First-principles data

SCAN run on Ti8C4N3O in R-3m, neutral O interstitial, 32-atom cell, from the pure elements (remark: doubtful: it includes the strain energy of another functional's geometry) finished: E_f = 1.83 eV